Simulation summary

crystal & case & method & remark & mean differential reaction energy over the range from zero to this coverage [eV] \\
\hline
GaN(10$\bar{1}$0) from a bare start, with 1.0 N per nm² substituted, each by 3 Br & reaction N(surface) + 3 HBr(g) → 3 Br(surface) + NH3(g), 0.99 nm^2 surface supercell & rev-vdW-DF2//r2SCAN+rVV10 & not checked against measurements & -4.26 \\